Crystal & Symmetry & System & Functional & Remark & Result \\
\hline
stannite Cu2CdGeSe4 & I-42m & Zn-for-Cu substitution, sublattice concentration 1/8 & PET-OMAD-S (machine-learned potential) & - & substitution energy -0.40 eV \\
Sn3Ge2S2Se8 & Cm & sheet, 1 layer & LDA & doubtful & ionization energy 6.04 eV \\
SnGeTe2 & Cmcm & - & vdW-DF & - & formation energy -0.17 eV/atom \\
CuIrS2 & - & slab model of the (11-20) surface, slab thickness of about 14 Å, indexed in the ordered cell, Ir atoms nearest the surface replaced with Rh & HSE12 & - & electron affinity 4.67 eV \\
VCo2NiSi5 & Imm2 & (100) surface, 3.7 Å film & LDA & - & work function 4.63 eV \\
IrRhZn4Si2 & - & slab model of the (11-20) surface, slab thickness of about 8 Å & r2SCAN & - & density of states within about 0.2 eV of the Fermi level 0.279 states/eV per atom \\
TiNb2Ge6 & C222 & - & PBEsol & without LO-TO splitting & highest zone-center phonon frequency 286 cm-1 \\
Cs2Ti2TeSe3 & P1 & - & r2SCAN & - & formation energy -1.39 eV/atom \\
Ta2WMo6 & - & slab model of the (100) surface, slab thickness of about 12 Å, indexed in the ordered cell, Mo atoms nearest the surface replaced with Nb & N12 & - & work function 3.27 eV \\
Ga3AlN2Sb2 & P1 & - & SCAN+rVV10 & - & density of states within about 0.4 eV of the Fermi level 0.174 states/eV per atom \\
ordered Hf0.5Zr0.25Ti0.25S2 & P3m1 & - & r2SCANh & - & computed widest gap near the Fermi level 1.239 eV; computed gap between filled and empty levels 1.239 eV \\
Nb2Ru3In & P4/mmm & neutral In monovacancy, periodic cell with 24 atoms & r2SCAN & - & mean outward shift of the defect site's first shell of neighbours -0.004 Å; largest shift of a host atom 0.088 Å \\
MnCo3Ga2 & Cmmm & neutral Co monovacancy (14-fold site), periodic cell with 24 atoms & PBEsol & - & density of states within about 0.4 eV of the Fermi level 0.721 states/eV per atom; spin polarisation near the Fermi level 27.80 %; net spin moment of the cell 16.31 μB; largest spin moment on one atom 2.946 μB \\
(100)-oriented FeIr2Rh surface & I4/mmm & t_film = 5.7 Å & TM & - & work function 5.09 eV \\
Sc9In3O2 & P-3m1 & N-for-O substitution, sublattice concentration 1/4 & HSE06 & - & substitution energy 1.55 eV \\
(100)-oriented Zr2Sb surface & I4/mmm & t_film = 10.2 Å & r2SCAN+SOC & doubtful: it includes the strain energy of another functional's geometry & surface energy 1.58 J/m2 \\
Ca2Y2Au3 & R-3m & - & r2SCAN & - & density of states within about 0.2 eV of the Fermi level 0.688 states/eV per atom \\
UPdIn & P-62m & (10-10) surface, 6.2 Å film & PET-OMat-S (machine-learned potential) & - & surface energy 1.17 J/m2 \\
MgRu2Ge2 & P4/mbm & neutral Mg-on-Ru antisite, 30-atom cell, from the pure elements & optB88-vdW & doubtful: it includes the strain energy of another functional's geometry & formation energy 1.17 eV \\
12H-CdI2 & P-3m1 & sheet, 3 layers & r2SCAN+D3(BJ) & - & electron affinity 3.87 eV \\
(101)-oriented Nb3Si2 surface & P4/mbm & t_film = 9.3 Å & PBEsol & - & work function 3.91 eV \\
K2AuAsS4 & P2_1/m & neutral Au antisite on the As site, 32-atom cell, chemical potentials of the pure elements & HSE06 & doubtful: it includes the strain energy of another functional's geometry & formation energy 4.37 eV \\
(100)-oriented ordered In0.2Ga0.8P0.4As0.6 surface & I-4m2 & t_film = 4.0 Å & r2SCAN & - & computed smallest direct gap 1.773 eV \\
ZnAlGaSe4 & Imma & - & HSE06 & - & formation energy -0.80 eV/atom \\
RhPtPd2Ga2 & Pmc2_1 & - & PET-MAD-S 1.6 (machine-learned potential) & - & formation energy -0.62 eV/atom \\
ErCuPb & P63mc & - & HISS & - & computed band gap 0.00 eV \\
Sr2CaSnTe4 & P2/m & Pb-for-Sn substitution, sublattice concentration 1/4 & r2SCAN & - & lattice constant a 8.041 Å; lattice constant b 4.638 Å; lattice constant c 8.057 Å; mean distance from the doped site to its 6 nearest neighbours 3.271 Å; change in volume per atom 0.423 % \\
MgIrZn2 & I-4m2 & Au-for-Mg substitution, sublattice concentration 1/9 & r2SCAN & - & density of states within about 0.4 eV of the Fermi level 0.354 states/eV per atom \\
La3Bi2Se & P-3m1 & - & r2SCAN-L & doubtful: it includes the strain energy of another functional's geometry & formation energy -1.51 eV/atom \\
Ti2MoSi2 & P4/mbm & Cr-for-Mo substitution, sublattice concentration 1/6 & r2SCAN+rVV10 & - & density of states within about 0.4 eV of the Fermi level 0.467 states/eV per atom \\
(010)-oriented CaAg2GeF8 surface & Cmmm & t_film = 11.4 Å & PBEsol & - & surface energy 0.07 J/m2 \\
La5Pd2Ga & Fmmm & neutral Ga self-interstitial, periodic cell with 32 atoms & r2SCAN & - & density of states within about 0.4 eV of the Fermi level 0.954 states/eV per atom \\